DFT results

With PBEsol on HSE06 geometries, we obtain for Os replacing In in cubic In2O3 (charge +3, spin 1, on the In site with 6 O at a mean 2.19 Å, about C2 symmetry, nucleus: O with 1 Os at 1.85 Å and 3 In at 2.38 to 2.44 Å, 1.85 Å from the atom with the most spin, mean of 2 alike) an a_iso(¹⁷O) of -2.54 MHz, an axial component of the ¹⁷O hyperfine tensor, (A∥ − A_iso)/2 of -8.43 MHz, an oxygen-17 quadrupole coupling constant (QCC) of -5.08 MHz and an integrated spin magnetization in the atom's Voronoi volume of 0.133 electrons.